First-principles data

Crystal	Space group	System	Method	Remark	Result
stannite Cu2CoSnS4	-	(001) surface, terminated by a half layer of Cu, with 2 S beneath, from the bulk band edges	hybrid DFT (HSE06)	-	ionization potential (IP) 5.6 eV
Ti8C5	R-3m	(10-11) surface, terminated by a half layer of C, with 4 Ti beneath	DFT (r2SCAN)	-	work function 4.9 eV
Ba2CaUO6	C2/m	La substitutional on Ca	r2SCAN with HSE06 band edges	further charges may be stable	ZPL (h⁺ capture at q = 0) 3.06 eV; relaxation energy E_rel (hole capture, initial charge 0) 0.31 eV; photoluminescence peak energy for radiative recombination of a valence-band hole with the defect in charge state 0 2.76 eV; PL band width W(300 K) for hole capture by the 0 state 0.30 eV
AgC2N3	P3121	(10-10) surface, N-terminated, with C, a half layer of C2N2, N, Ag and N beneath, from the bulk band edges	hybrid DFT (HSE06)	-	ionization potential (IP) 7.3 eV